* Gd-doped, O-deficient tetragonal Hf$_{0.5}$Zr$_{0.5}$O$_{2}$ (P42/nmc) with Gd on 12.5% of cation sites and compensating vacancies on 3.12% of O sites, lattice-matched to the polar phase's (001) plane under +2% biaxial strain, own minimum-energy orientation, cation disorder from a single Hf$_{14}$Zr$_{14}$Gd$_{4}$O$_{62}$ SQS: DFT-PBEsol (remark: not checked against measurements; the tetragonal cell is distorted, and is tetragonal only on average) mean electronic dielectric constant 5.15
* the reaction CHCCH* → CHC* + CH* on Mo(321): rev-vdW-DF2 (remark: not checked against measurements) ΔE$_{r}$ (each adsorbed species calculated separately) -0.50 eV
* gaseous Nb(CH3O)5, 10 Pa in 100 Pa of N2: unimolecular rate theory on ωB97M(2)//PBE0-D3(BJ) (remark: the same calculation in ωB97M-V missed its lab check on main-group rates; faster routes may be missing) log10 of the total unimolecular decomposition rate constant in s⁻¹ at 100 °C, one-step channels -15.4, log10 of the total unimolecular decomposition rate constant in s⁻¹ at 200 °C, one-step channels -7.8, log10 of the total unimolecular decomposition rate constant in s⁻¹ at 300 °C, one-step channels -3.9, log10 of the total unimolecular decomposition rate constant in s⁻¹ at 400 °C, one-step channels -1.5, decomposition temperature at a total one-step unimolecular rate of 0.01 s⁻¹ 375 °C
* NbNiGe [Pnma, #62], r2SCAN-optimized geometry with lattice parameters b < a < c: PBEsol + Boltzmann transport with a constant relaxation time (remark: the same calculation in r2SCAN missed its lab check on Hall coefficients for a constant mean free path; so anisotropic that a polycrystal's value can lie far from the mean) normal Hall coefficient at 295 K (low field along a, negative for n-type conduction) -0.634 ×10⁻¹⁰ m³/C, ordinary Hall effect (OHE) coefficient in a weak b-axis magnetic field at 295 K (negative for electrons) 0.753 ×10⁻¹⁰ m³/C, ordinary Hall resistivity per unit field ρ$_{H}$/B at 295 K for weak B along c (negative for electron-like conduction) -4.09 ×10⁻¹⁰ m³/C, low-field ordinary Hall constant at 295 K, averaged over field directions (positive if hole-like) -1.32 ×10⁻¹⁰ m³/C
* short-circuited SrRuO$_{3}$(001)/wurtzite AlN(0001)/SrRuO$_{3}$(001) capacitor with SrO-terminated electrodes, t = 8 cation planes, SrRuO$_{3}$ (Pm-3m perovskite) strained to film, abrupt, single-domain: PBEsol with a finer k-mesh on r2SCAN+rVV10 geometries (remark: the same calculation in r2SCAN+rVV10 missed its lab check; an electrode reconstructed; carriers spilled into the film in r2SCAN+rVV10, so barriers and fields reflect a pinned band edge, not the interface; includes any change in the interface's bonding) change in electron barrier height on polarisation reversal (pointing away from the electrode minus towards it) 4.50 eV
* hexagonal TaB$_{2}$, crystal structure from r2SCAN: HSE06 + Boltzmann transport with a constant relaxation time (remark: the same calculation in r2SCAN missed its lab check on Hall coefficients for a constant mean free path) normal Hall coefficient at 295 K (low field along a, negative for n-type conduction) -1.16 ×10⁻¹⁰ m³/C, ordinary Hall resistivity per unit field ρ$_{H}$/B at 295 K for weak B along c (negative for electron-like conduction) -0.967 ×10⁻¹⁰ m³/C, low-field ordinary Hall constant at 295 K, averaged over field directions (positive if hole-like) -1.09 ×10⁻¹⁰ m³/C
* amorphous InGaZnO4 of low density (4.75 g/cm³), In atom (bonded to 5 O and 1 H; to 6 O without the defect; 2.13 Å from the defect) at an O vacancy holding two H (charge 0; as two H on metals; the missing O was bonded to 2 In, 1 Ga and 1 Zn; nearest metals In at 2.0 Å, Ga at 2.3 Å, In at 2.5 Å, Zn at 2.5 Å and Zn at 3.4 Å): DFT (r2SCAN) (remark: such values missed their lab check, which had only other elements; a learned potential made the glass) ¹¹⁵In quadrupolar coupling constant C_Q 216 MHz, electric field gradient asymmetry parameter 0.42
* CoSi$_{2}$ [Fm$\bar{3}$m, #225], isolated 0.44 nm thick (100) slab, 3-atomic-layer slab, Si termination on both surfaces, 300 K, current ∥ [011]: PBEsol on rescaled r2SCAN geometries (remark: not checked against measurements) width-normalised ballistic conductance for a chemical potential shift of -0.2 eV 7.61 G₀/nm, width-normalised ballistic conductance for a chemical potential shift of -0.1 eV 7.75 G₀/nm, width-normalised ballistic conductance for a chemical potential shift of +0.1 eV 8.10 G₀/nm, width-normalised ballistic conductance for a chemical potential shift of +0.2 eV 7.99 G₀/nm
* beta-Si$_{3}$N$_{4}$, silicon-site bismuth (BiSi), atoms exchanged with reservoirs of the pure elements: rev-vdW-DF2 with HSE06 band edges (remark: not converged with the cell's size; not checked against measurements) formation energy for E$_{F}$ in the middle of the band gap 7.04 eV, stable charge state q at midgap E$_{F}$ -1 e
* a-InGaZnO (In:Ga:Zn = 2:3:1), H on metal at an O vacancy holding two H (charge 0): HSE06 on r2SCAN geometries (remark: such values missed their lab check, which had only other elements; a learned potential made the glass) mean abs(C_Q) for ²H over 4 sites 0.078 MHz, min. absolute ²H QCC (C_Q, 4 sites) 0.064 MHz, largest absolute ²H quadrupole coupling constant C_Q among 4 sites 0.093 MHz, standard deviation (1σ) of the magnitude of the ²H quadrupolar coupling constant C_Q over 4 sites 0.013 MHz
* Si-I, lithium interstitial defect ($\mathrm{Li_{i}}$), lowest-energy state along the hop path: hybrid DFT (HSE06) (remark: the same calculation in r2SCAN missed its lab check) principal value of the isotropic elastic dipole tensor, P, for q = +1 and E$_{F}$ = E$_{VBM}$ (positive = expansive) 3.8 eV
* ligand exchange [Ca(H$_{2}$O)$_{8}$]²⁺ + C$_{2}$H$_{3}$O$_{2}$⁻ ⇄ [Ca(C$_{2}$H$_{3}$O$_{2}$)(H$_{2}$O)$_{6}$]⁺ + 2 H$_{2}$O in aqueous medium, ligand, in any protonation state: acetate: r2SCAN-D4/SMD//B3LYP-D4 with 12 explicit outer waters (remark: the same calculation in ωB97M-V/SMD missed its lab check; the method's mean absolute error on like measurements is 1.9 log units) log10 of the stability constant at 25 °C 3.5
* the gas-phase reaction InMe2(iPr) → InHMe2 + propene: transition-state theory on PBE0-D3(BJ) (remark: not checked against measurements) log10 of the HPL rate constant k∞ in s⁻¹ at 200 °C -4.1, log10 of the HPL rate constant k∞ in s⁻¹ at 300 °C -1.2, log10 of the HPL rate constant k∞ in s⁻¹ at 400 °C 0.8
* clean InP(110), reaction H2S(g) → SH* + H* (dissociative adsorption; SH goes to the In atom and H to the P atom) at two top atoms that surface each other across a trough (bare In and bare P), 1.47 nm² cell: RPBE//r2SCAN+rVV10 (remark: r2SCAN+rVV10 missed its lab check on barriers) forward barrier from the adsorbed state 0.20 eV, transition-state energy relative to the separated reactants -0.12 eV, ΔE‡_rev 0.26 eV
* CH$_{3}$C(CH$_{3}$)O* on Ru(0001): rev-vdW-DF2 shortest C–Ru bond length between adsorbate and surface 2.15 angstrom, shortest O–Ru bond length between adsorbate and surface 2.17 angstrom, d(C–C) in the adsorbate 1.52 angstrom, d(C–O) in the adsorbate 1.42 angstrom
* step-and-terrace 4H-SiC(000$\bar{1}$) surface, H-covered, with a step height of one bilayer, reaction SiHCl(g) + H* → SiH2Cl* (insertion in a surface bond) at a surface Si atom at a step's edge, surface supercell of 2.62 nm²: RPBE//r2SCAN+rVV10 (remark: not checked against measurements) adsorption energy of the reactant before it reacts (negative values mean binding) -0.29 eV, overall reaction energy, from the separated reactants to the product -1.38 eV
* the reaction PO* → O* + P* on Si-terminated C54-TiSi2(111): harmonic transition-state theory on r2SCAN+rVV10//rev-vdW-DF2 (remark: the same calculation in rev-vdW-DF2 missed its lab check on barriers) lg(k$_{fwd}$/s⁻¹) at 200 °C 10.9, lg(k$_{fwd}$/s⁻¹) at 300 °C 11.3, lg(k$_{fwd}$/s⁻¹) at 400 °C 11.5, log10 of the reverse rate constant in s⁻¹ at 300 °C, per site at unit coverages 1.9
* CH$_{2}$CHCHCH$_{2}$O* on Ir(211): r2SCAN+rVV10//rev-vdW-DF2 (remark: the same calculation in rev-vdW-DF2 missed its lab check) formation energy E$_{f}$ with respect to gaseous CH$_{4}$, H$_{2}$O and H$_{2}$ 2.18 eV
* reaction CH$_{3}$CCl$_{3}$(g) + e⁻ → CH$_{3}$CCl$_{2}$⁺(g) + Cl(g) + 2e⁻, parent molecule: 1,1,1-trichloroethane: CCSD(T)//ωB97X-D3(BJ) E$_{th}$ (thermochemical, 0 K) 10.81 eV
* baddeleyite-type HfO$_{2}$, hafnium-site calcium (CaHf), spin magnetic moments of 0 and 1 μB in charge states 0 and -1, respectively, metastable in charge state -1: DFT (r2SCAN) (remark: one charge is never the lowest (negative U); such values missed their lab check) E(q = -1, R$_{eq}$ of q = 0) − E(q = -1, R$_{eq}$ of q = -1) 4.11 eV
* amorphous In-Ga oxide (In:Ga = 2:1), O atom (neighbours Ga at 1.95 Å (which has 5 O), Ga at 2.11 Å (4 O), In at 2.15 Å (5 O), In at 2.22 Å (5 O); 2.49 Å from the defect) at an O vacancy holding two H (charge 0; as two H on metals; the missing O was bonded to 3 In and 1 Ga; nearest metals Ga at 1.9 Å, In at 2.2 Å, In at 2.3 Å, In at 2.5 Å and In at 3.4 Å): LAK on r2SCAN geometries (remark: such values missed their lab check; a learned potential made the glass; the sign means little, as η is near 1) ¹⁷O quadrupole coupling C_Q (eQV_zz/h) -1.58 MHz, electric field gradient asymmetry parameter 0.83
* CH3C(CH2)NCCH adsorbed on Co/Si-terminated CoSi(100): RPBE//rev-vdW-DF2 (remark: the same calculation in rev-vdW-DF2 missed its lab check) formation energy E$_{f}$ with respect to gaseous CH$_{4}$, NH$_{3}$ and H$_{2}$ 7.36 eV
* hexagonal MoS$_{2}$ (2H, P63/mmc) with 12.5% Nb occupancy of the Mo site (2.3×10²¹ Nb atoms/cm³), bulk layered structure, periodically repeated neutral impurities, r2SCAN+rVV10 lattice of the pure host, spin-orbit coupling not included: r2SCAN on r2SCAN+rVV10 geometries (remark: not checked against measurements; the band is ill-defined at some k-points) doped-to-undoped band velocity ratio at the Fermi surface, corrected for supercell band folding 1.04, fraction of spectral weight remaining in the unfolded band at the Fermi surface (FS) 82 %, niobium admixture in the band at the Fermi energy 3.7 %, projection of the pristine host band onto the atom the dopant replaces, at the Fermi surface 7.7 %
* TiN(111), with a full layer of NH in the places of the next N versus amorphous HfO2 with 6.7 OH per nm², initial uptake of tetrakis(dimethylamido)hafnium after the inhibitor (dimethylamino)trimethylsilane (100 Pa; a layer with a one-molecule gap in each cell wherever it stays), precursor at 10 Pa: transition-state theory on r2SCAN+rVV10 (no better than guessing on published processes) (remark: this method missed its lab check on sticking probabilities; first steps on ideal surfaces, not a film's selectivity; one patch of a glass that a learned potential made; this approach missed its lab check on selectivity; uptake on HfO2 is rough) log10 of the uptake rate on NH-covered TiN over that on HfO2 (150 °C) -7.2, log10 of the uptake rate on NH-covered TiN over that on HfO2 (250 °C) -7.5